formula & space group & method & calculated band gap [eV] \\
\hline
Ca2Pt3O8 & R-3m & HSE06 hybrid DFT & 2.97 \\